DFT results

[CCSD(T)//ωB97X-D3(BJ)] gaseous B(NMe2), name: (dimethylamido)boron: vertical ionization energy = 8.53 eV